Simulation summary

* monoclinic HfO2, C substituting for O adjacent to Zr substituting for Hf, charge +3, spin 1/2, on the O site with 3 Hf at a mean 2.08 Å, about C1 symmetry, nucleus: Hf with 6 O at 2.03 to 2.28 Å and 1 C at 2.45 Å, 2.45 Å from the atom with the most spin: DD-PBE0 on HSE06 geometries integrated spin magnetization in the atom's Voronoi volume 0.050 electrons